Computed values

| formula | space group | system | theory | remark | result | expt. |
|---|---|---|---|---|---|---|
| Ba3Sr2Ca | Cmmm | neutral Sr interstitial, 24-atom cell, from the pure elements | PBEsol | - | formation energy 1.2 eV | - |
| Sr2Zn3O5 | Immm | (010) surface, 8.4 Å film | MACE-MPA-0 (machine-learned potential) | - | surface energy 0.7 J/m² | - |
| Ag3Sn | I4/mmm, No. 139 | (100) face, d_slab = 8.4 Å | PBEsol | - | calculated band gap 0.0 eV | bulk Ag3Sn (Pmmn): band gap 0 eV (a metal, no gap) |
| Hf2S | P63/mmc, No. 194 | substitutional Cd on the Hf site (CdHf), on 1 of 16 sublattice sites | PBEsol | - | substitution energy 1.3 eV | - |
| Co2AsTe2 | P63/mmc, No. 194 | nanosheet, 2 monolayers | PBEsol+DMFT | - | largest lasting moment of a d shell in the paramagnet 0.110 μB; largest instantaneous moment of a d shell 1.350 μB; mass enhancement of the quasiparticles 1.254 | - |
| YZrCu2Ga2 | P-6m2, No. 187 | - | optB88-vdW | - | calculated band gap 0.0 eV | - |
| ordered PbS0.2Te0.8 | C2/m, No. 12 | (010) face, d_slab = 6.7 Å | BEEF-vdW | - | ionization potential 4.6 eV | - |
| TlCrC2O6 | R-3, No. 148 | neutral Cr self-interstitial (Cr_i), 30 atoms/cell | r2SCAN | - | net spin moment of the cell 15 μB | - |
| ordered Cs1.5Li1.5As | R-3m, No. 166 | substitutional Pb on the Li site (PbLi), on 1 of 12 sublattice sites | PBEsol | - | net spin moment of the cell 1 μB; largest spin moment on one atom 0.105 μB | - |
| Ti4AgIn3 | Fmmm | - | r²SCAN+SOC | - | density of states within about 0.4 eV of the Fermi level 0.954 states/eV per atom | - |
| Ni2B | Fm-3m, No. 225 | (111) face, d_slab = 8.3 Å | r2SCAN | - | mean distance to the nearest neighbour 2.077 Å; distance between the film's outermost nuclei 6.829 Å; shortest distance between two atoms 2.076 Å | - |
| HfNi2Ga | Fm-3m | - | PBEsol | - | formation energy -0.6 eV per atom | - |
| Li2InSbSe4 | I-4m2, No. 119 | (100) face, d_slab = 13.9 Å | LDA | - | density of states within about 0.2 eV of the Fermi level 0.077 states/eV per atom | - |
| BaScAuTe3 | Cmcm, No. 63 | (110) face, d_slab = 12.5 Å | HSEsol | doubtful: the cells may differ in a second way, such as a distortion that only some of them made, so their differences needn't come from the stated change | electron affinity 3.7 eV | - |
| Ag3PS4 | Pmn21, No. 31 | substitutional Cr on the Ag site (CrAg) (site 1 of 2), on 1 of 12 sublattice sites | r²SCAN+rVV10 | doubtful: it includes the strain energy of another functional's geometry | substitution energy -0.1 eV | - |
| La2PtPd2 | Immm | - | r²SCAN+rVV10 | - | formation energy -0.9 eV per atom | - |